DFT results

antipolar orthorhombic Pbca HfO2 with cation fractions of 12.5% gadolinium and 12.5% tantalum (unstressed, disorder represented by a single Hf24Gd4Ta4O64 quasirandom cell) was studied in r2SCAN+rVV10 (remark: not checked against measurements), where its total energy relative to the ferroelectric orthorhombic phase (Pca21) equals -14.8 meV per formula unit.